r²SCAN run on a-In-Ga-O (cation ratio In:Ga = 2:1), O atom (bonded to 2 In and 1 Ga; 1.77 Å from the defect) at interstitial H (charge -1; as a hydroxyl; nearest metals Ga at 2.3 Å, Ga at 2.4 Å, In at 2.6 Å, In at 2.8 Å and Ga at 3.0 Å) (remark: not checked against measurements; a learned potential made the glass; it may ionize in a larger cell; metals trap two of the electrons, and in HSE06 such forms are almost never as stable as charge +1; includes a lasting rearrangement of the glass; without the cell's charged background, about 0.2 eV higher per unit of positive charge; with the core hole its sign may differ) finished: initial-state O 1s core-level binding energy shift relative to the O average in the defect-free film = -0.30 eV, O 1s binding energy shift in the initial-state approximation, relative to the same atom without the defect = 0.27 eV
r²SCAN run on amorphous mixed oxide of indium, gallium and zinc in the atomic proportions 1:4:1, O atom (bonded to 2 In and 1 Ga; 2.70 Å from the defect) at an O vacancy holding two H (charge 0; as two H on metals; the missing O was bonded to 3 Ga; nearest metals Ga at 2.1 Å, Ga at 2.3 Å, Ga at 2.9 Å, Zn at 3.0 Å and Ga at 3.2 Å) (remark: not checked against measurements; a learned potential made the glass; includes a lasting rearrangement of the glass; with the core hole its sign may differ) finished: initial-state O 1s core-level binding energy shift relative to the O average in the defect-free film = -0.02 eV, O 1s binding energy shift in the initial-state approximation, relative to the same atom without the defect = -0.15 eV
r²SCAN run on amorphous In-Ga-Zn oxide (In:Ga:Zn = 2:3:1), O atom (bonded to 3 In and 1 Ga; 2.35 Å from the defect) at interstitial H (charge -1; as a hydroxyl; nearest metals In at 2.6 Å, In at 2.7 Å, In at 2.7 Å, In at 2.8 Å and In at 2.9 Å) (remark: not checked against measurements; a learned potential made the glass; it may ionize in a larger cell; metals trap two of the electrons, and in HSE06 such forms are almost never as stable as charge +1; includes a lasting rearrangement of the glass; without the cell's charged background, about 0.2 eV higher per unit of positive charge; with the core hole its sign may differ) finished: initial-state O 1s core-level binding energy shift relative to the O average in the defect-free film = -0.44 eV, O 1s binding energy shift in the initial-state approximation, relative to the same atom without the defect = -0.33 eV